Task: estimate the hybrid DFT (HSE06) result for a P vacancy near the Al2O3/InP(001) (In-terminated) interface (4.9 Å into the InP from interface 2, the lower cation-terminated (001) face of InP against Al2O3, at a site bonded to 4 In) (remark: one site in one model; this method missed its lab check).
Answer: A_iso(115In) of the atom with the highest spin population, q = 0 1875.8 MHz